amorphous SiO$_{2}$ surface with 4.1 OH groups per nm², gain peak (mostly the antisymmetric C-H stretch of CH2 bonded to two C) in the infrared difference spectrum (after less before, reacting groups only, field normal to the surface, 20 cm-1 line width) of the step O-H* + SiMe3(NC4H8) → O-SiMe2(NC4H8)* + CH4, cell area 1.5 nm²
functional: r²SCAN+rVV10
remark: such values missed their lab check in r2SCAN+rVV10; one small patch, and a learned potential made the glass; the product may have lower forms
harmonic wavenumber: 3104 cm-1